- Mn2S4Zn in Fd-3m, (Mn_Zn + Zn_Mn) defect complex, charge: 0: r2SCAN meta-GGA E_f (close antisite pair) 0.60 eV
- Fe6Ge6Nb in P6/mmm, (Fe_Nb + Nb_Fe) defect complex, charge: 0: r2SCAN meta-GGA E_f (close antisite pair) 2.36 eV
- HfS2 in R-3m, (Hf_S + S_Hf) defect complex, charge: 0: r2SCAN+rVV10 (remark: ends as another defect, in which an exchanged atom lies far from the site that it was given) E_f (close antisite pair) 9.54 eV
- alpha-O5Te2Tl2, (Te_Tl + Tl_Te) defect complex, charge: 0: r2SCAN+rVV10 E_f (close antisite pair) 1.05 eV